Calculated properties

Within HSE06 hybrid DFT, titanium on the gallium site near the interface of a-HfO$_2$ on a-InGa$_3$Zn$_2$O$_8$ (at a depth of 0.5 Å in amorphous InGa$_3$Zn$_2$O$_8$ from interface 2, 4-fold coordinated by O) (remark: one site in one model; shallow levels aren't counted; includes a wider rearrangement of the stack) is found to have a stable defect charge from VBM to CBM of amorphous InGa$_3$Zn$_2$O$_8$ of 1 e.